wurtzite CdO (space group P63mc, no. 186), La substitutional on Cd, 1 out of 18 | r2SCAN | calculated maximum gap around the Fermi energy: 0.412 eV | calculated energy of the lowest unoccupied state relative to the highest occupied state: 0.000 eV; vs experiment: undoped CdO (Fm-3m): optical gap = 2.1 eV (mostly optical values, may exceed electronic gap)
LuO8V2Y (space group I-4m2, no. 119) | PET-MAD-S 1.6+D3(BJ) (machine-learned potential) | G_H: 52.42 GPa | aggregate Young's modulus Y (VRH): 139.4 GPa | C11: 251.7 GPa | C12: 53.41 GPa | C13: 80.62 GPa | C33: 306.2 GPa